Compound; Symmetry; Method; Result
Nb6NiRh; Pm-3, #200; r2SCAN; "permittivity at 633 nm (ε1) -6.0; permittivity at 633 nm (ε2) 38"
Ca2Pt3InGe4; P-4m2, #115; r2SCAN; "quadrupole coupling size (In) 111 MHz; highest NQR line (In) 18.6 MHz"